compound & space group & case & method & result & experiment \\
\hline
CuInSnS4 & P4_122 & - & DFT (r2SCAN) & density 4.86 g/cm³; energy above competing phases -19 meV/atom; cohesive energy 3.63 eV/atom & CuInSnS4 (cubic, Fd-3m): density 4.906 g/cm³ (calculated from X-ray cell) \\
Au8Sc7CrS16 & R-3m & - & r2SCANh & density 5.72 g/cm³; energy above competing phases 28 meV/atom & - \\
Cu3Ga & Pm-3m & - & DFT (r2SCAN) & density 8.91 g/cm³; cohesive energy 3.73 eV/atom; states at Fermi level 0.277 per eV per atom & - \\
HfNb5C6 & C2/m & - & DFT-PBEsol & density 8.84 g/cm³; energy above competing phases 8 meV/atom; states at Fermi level 0.35 per eV per atom & - \\
MnNi4 & Cmmm & - & revTPSS & density 8.95 g/cm³; states at Fermi level 0.76 per eV per atom & - \\
Ba4RuO6 & R-3c & - & DFT (r2SCAN) & density 6.47 g/cm³; energy above competing phases 2 meV/atom; cohesive energy 5.33 eV/atom & - \\
Zr4VO8 & C2 & - & r2SCAN+U+rVV10 & density 5.34 g/cm³; energy above competing phases 410 meV/atom; states at Fermi level 0.19 per eV per atom & - \\
Hf4ZnN2 & P6_3/mmc & - & DFT (r2SCAN) & density 12.34 g/cm³; energy above competing phases 70 meV/atom; cohesive energy 6.39 eV/atom; states at Fermi level 0.49 per eV per atom & - \\
Sc2InS & P6_3/mmc & - & r2SCAN+rVV10 & density 4.74 g/cm³; energy above competing phases 19 meV/atom; cohesive energy 4.89 eV/atom; states at Fermi level 0.50 per eV per atom & - \\
InAlSb2 & P-4m2 & - & DFT (r2SCAN) & density 4.98 g/cm³; energy above competing phases 9 meV/atom; cohesive energy 3.02 eV/atom & - \\
Cr47C48Te & P-62m & ISPIN = 1 & DFT (r2SCAN) & density 6.58 g/cm³; cohesive energy 5.38 eV/atom; states at Fermi level 0.27 per eV per atom & - \\
RbPbPS4 & P2_12_12_1 & - & DFT (r2SCAN) & density 3.87 g/cm³; energy above competing phases -29 meV/atom; cohesive energy 3.51 eV/atom & RbPbPS4 (phase not stated): density 4.053 g/cm³ (153 K, X-ray density, below the 182-184 K transition) \\
WZn7Ge8As12P4 & P1 & - & DFT (r2SCAN) & density 5.30 g/cm³; energy above competing phases 101 meV/atom; cohesive energy 3.19 eV/atom & - \\
Hf3SnC & Cmcm & - & r2SCAN+rVV10 & density 12.29 g/cm³; energy above competing phases -27 meV/atom; cohesive energy 7.00 eV/atom; states at Fermi level 0.42 per eV per atom & - \\
BaY2ZnO5 & Pnma & - & DFT (r2SCAN) & density 6.14 g/cm³; energy above competing phases 1 meV/atom; cohesive energy 6.05 eV/atom & - \\
Bi3SiO7 & P6_3 & - & DFT (r2SCAN) & density 8.32 g/cm³; energy above competing phases 105 meV/atom; cohesive energy 4.50 eV/atom; states at Fermi level 0.25 per eV per atom & - \\